Simulation summary

formula & case & theory & closest Cl-Rh approach [angstrom] & Bader charge of the Cl solute [e] & expansion normal to the boundary relative to the clean boundary [angstrom] \\
\hline
Cl at the Σ5 (001) twist grain boundary in fcc Rh & substituting for Rh, 2.77 solute atoms per nm² & r²SCAN & 2.26 & -0.40 & 0.07 \\